DFT results

Compound, Symmetry, Theory, Mass density [g cm⁻³], Energy relative to competing phases [meV per atom], Atomisation energy per atom [eV per atom], experimental value
LuSF, "P63/mmc, no. 194", r²SCAN, 6.73, 26, 5.94, "density 6.73 g/cm³ (hexagonal β, X-ray density)"